| crystal | space group | system | functional | result |
|---|---|---|---|---|
| Mg3NH3 | Pm-3m, no. 221 | - | PET-OMat-S (machine-learned potential) | lowest optical phonon at the zone centre (negative if imaginary) 178.3 cm⁻¹ |
| wurtzite SiGe | P63mc | +0.8% biaxial strain in the (10-10) plane | PET-OMat-S (machine-learned potential) | lowest optical phonon at the zone centre (negative if imaginary) 74.37 cm⁻¹ |
| AlB5P6 | Cm, no. 8 | - | PET-OMAD-S (machine-learned potential) | lowest optical phonon at the zone centre (negative if imaginary) 94.18 cm⁻¹ |
| ZrNbSiGe | Pmm2, no. 25 | - | PET-OMat-S (machine-learned potential) | lowest optical phonon at the zone centre (negative if imaginary) 27.14 cm⁻¹ |
| ScInN2 | P4/mmm | -0.75% uniaxial strain along [001] | GGA-PBE | lowest optical phonon at the zone centre (negative if imaginary) 144.8 cm⁻¹ |
| 2H-carborundum | P6_3mc, no. 186 | - | PET-OMat-S (machine-learned potential) | lowest optical phonon at the zone centre (negative if imaginary) 256.5 cm⁻¹ |
| cubic PbZrO3 | Pm-3m | - | GGA-PBE | lowest optical phonon at the zone centre (negative if imaginary) -123.5 cm⁻¹ |
| TaNb3Mo2C3 | P3m1, no. 156 | - | PET-OMat-S (machine-learned potential) | lowest optical phonon at the zone centre (negative if imaginary) 50.74 cm⁻¹ |
| ordered Ge0.125Si0.875 | P-43m, no. 215 | under biaxial strain of -1.5% in the (001) plane | GFN1-xTB (tight binding) | lowest optical phonon at the zone centre (negative if imaginary) 95.12 cm⁻¹ |
| YSc3InN5 | R3m, no. 160 | - | GGA-PBE | lowest optical phonon at the zone centre (negative if imaginary) 85.08 cm⁻¹; mean electronic relative permittivity 10.36; long-wavelength refractive index (mean over directions) 3.219 |
| MoPtSi | F-43m, no. 216 | - | GGA-PBE | lowest optical phonon at the zone centre (negative if imaginary) 210.3 cm⁻¹ |
| Hf2CN | P4/mmm | - | PET-OMat-S (machine-learned potential) | lowest optical phonon at the zone centre (negative if imaginary) 152.0 cm⁻¹ |
| KLaSn2Te6 | P4/mmm | - | PET-OMAD-S (machine-learned potential) | lowest optical phonon at the zone centre (negative if imaginary) -56.27 cm⁻¹ |
| MgAl2 | Fd-3m, no. 227 | +1.5% (001) biaxial strain, out-of-plane dimension fixed | MACE-MPA-0 (machine-learned potential) | lowest optical phonon at the zone centre (negative if imaginary) 105.6 cm⁻¹ |
| 2H-copper(I) gallium oxide | - | - | PBEsol+D4 | lowest optical phonon at the zone centre (negative if imaginary) 50.46 cm⁻¹; mean electronic relative permittivity 6.072; long-wavelength refractive index (mean over directions) 2.464 |
| InGa2Al3P6 | Cm, no. 8 | - | GFN1-xTB (tight binding) | lowest optical phonon at the zone centre (negative if imaginary) 66.85 cm⁻¹ |